First-principles data

- 3C-silicon carbide, gold atom occupying a silicon lattice site (Au_{Si}), 3C polytype, charge 0, spin 3/2, about Td symmetry, nucleus: Au with 4 C at 2.12 to 2.13 Å, part of the defect and with the most spin: PBEsol on HSE06 geometries (remark: transition-metal guests' couplings missed their lab check; the orbital term is left out, and may be large) ¹⁹⁷Au Fermi contact term a_iso -32.2 MHz, ¹⁹⁷Au hyperfine anisotropy parameter (A_∥ − a_iso)/2 0.00 MHz